{"compound": "GaAs", "system": "substitutional silver impurity at the gallium site, charge -1, spin 1/2, about C1 symmetry, nucleus: As with 3 Ga at 2.40 to 2.44 Å and 1 Ag at 2.51 Å, 4.06 Å from the atom with the most spin", "method": "r2SCAN on HSE06 geometries", "remark": "sensitive to the k-mesh", "quadrupole coupling eQVzz/h of ⁷⁵As [MHz]": -66.0, "net spin on the atom (in its Voronoi cell) [electrons]": 0.088}